According to SevenNet-0 (machine-learned potential), InScN2 (P-6m2) has an energy relative to the P-3m1 order with 50% unlike pairs of -12.09 meV/atom.